Computed values

1. UBa2Cs2S6 (space group C2/m, #12): r²SCAN+rVV10 distance to the next valence band 0.11 eV
2. MoKH2Cl8 (space group P-1, #2): r²SCAN+U+rVV10 mean spins with what they induce (Mo) 1 μB
3. BeZnTe2 (space group P3m1, #156): r²SCAN+rVV10 formation energy -0.5 eV per atom
4. Gd2CuSi3 (space group Fmmm): r2SCAN meta-GGA formation energy -0.8 eV per atom